Computed values

1. Na$_2$LiTaS$_4$ in No. 111, neutral V$_{\mathrm{Li}}$, 32-site supercell: r2SCAN mean outward displacement of first-shell atoms from the defect site 0.048 angstrom, maximum displacement of a host atom from its unrelaxed position 0.048 angstrom
2. CuSbSe in No. 62, neutral V$_{\mathrm{Sb}}$, 24-site supercell: r2SCAN mean outward displacement of first-shell atoms from the defect site -0.108 angstrom, maximum displacement of a host atom from its unrelaxed position 0.377 angstrom
3. WTiIr2O8 in Cmm2, neutral O vacancy (site 2 of 4), 24-atom cell: r2SCAN mean outward displacement of first-shell atoms from the defect site -0.356 angstrom, maximum displacement of a host atom from its unrelaxed position 0.648 angstrom
4. RaSrBr$_4$ in No. 166, neutral V$_{\mathrm{Sr}}$, 24-site supercell: r2SCAN mean outward displacement of first-shell atoms from the defect site 0.112 angstrom, maximum displacement of a host atom from its unrelaxed position 0.145 angstrom
5. Ga$_2$AlAs$_2$Sb in No. 6, neutral V$_{\mathrm{As}}$ (site 4 of 4), 24-site supercell: r2SCAN mean outward displacement of first-shell atoms from the defect site -0.134 angstrom, maximum displacement of a host atom from its unrelaxed position 0.836 angstrom
6. PtGaGe in No. 216, neutral Ge$_{\mathrm{Ga}}$, 24-site supercell: r2SCAN mean outward displacement of first-shell atoms from the defect site -0.007 angstrom, maximum displacement of a host atom from its unrelaxed position 0.029 angstrom
7. Ta$_7$Mo in No. 2, neutral Ta$_{\mathrm{Mo}}$, 32-site supercell: r2SCAN mean outward displacement of first-shell atoms from the defect site 0.048 angstrom, maximum displacement of a host atom from its unrelaxed position 0.060 angstrom
8. ordered Ta$_{0.5}$Nb$_{0.5}$N in No. 150, neutral Ta$_{\mathrm{Nb}}$ (6-fold site), 36-site supercell: r2SCAN mean outward displacement of first-shell atoms from the defect site -0.013 angstrom, maximum displacement of a host atom from its unrelaxed position 0.013 angstrom